Calculated properties

Compound & Case & Method & Remark & Specific resistance of the spin-up channel [fΩ m²] & Spin-down areal resistance [fΩ m²] \\
\hline
Ru at the Σ = 17 (410)[001] symmetric tilt boundary in face-centered cubic Cu & taking the place of copper atoms, 3.79 solute atoms per square nanometre & r2SCAN + Landauer transport & this method missed its lab check on pure metals' clean boundaries; what a magnetic solute adds depends strongly on the functional; the functionals differ on the solute's moment; may not be converged & 0.519 & 1.39 \\
Co_Al defect at the Σ9 (221)[1-10] symmetric tilt GB in CsCl-type NiAl & areal solute density 1.35 atoms/nm² & PBEsol + Landauer transport & the same calculation in r2SCAN missed its lab check on pure metals' clean boundaries; a lower structure may exist; what a magnetic solute adds depends strongly on the functional; may not be converged & 2.20 & 2.41 \\
Mn-doped Σ3 (110) twist grain boundary of bcc Mo & taking the place of molybdenum atoms, 2.37 solute atoms per square nanometre & PBEsol + Landauer transport & the same calculation in r2SCAN missed its lab check on pure metals' clean boundaries; the functionals differ widely on the added resistance; what a magnetic solute adds depends strongly on the functional; the functionals differ on the solute's moment; may not be converged & 1.66 & 1.65 \\